Compound  System  Method  Result
product adduct in the gas-phase ligand-exchange reaction of BBr2CH2CH3 with Zn(C2H5)2 to give BBr(CH2CH3)2 and Zn(C2H5)Br  multiplicity = 1  ωB97X-D3(BJ)  B–Br separation for the bond that undergoes scission in the reaction 2.19 Å; boron-bromine bond order from Mayer analysis for the bond that the reaction breaks 0.64; Zn–C separation for the bond that undergoes scission in the reaction 3.51 Å; zinc-carbon bond order from Mayer analysis for the bond that the reaction breaks 0.00; r(B–C) for the bond made in the reaction 1.59 Å; Mayer bond order of the new B–C bond made by the reaction 1.16
initial complex formed between BBr(OH)2 and H2O in the gas phase before protolytic cleavage to B(OH)3 and HBr  multiplicity = 1  ωB97X-D3(BJ)  B–Br separation for the bond that undergoes scission in the reaction 1.96 Å; boron-bromine bond order from Mayer analysis for the bond that the reaction breaks 1.14; H–O separation for the bond that undergoes scission in the reaction 0.97 Å; hydrogen-oxygen bond order from Mayer analysis for the bond that the reaction breaks 0.97; r(B–O) for the bond made in the reaction 3.43 Å; Mayer bond order of the new B–O bond made by the reaction 0.00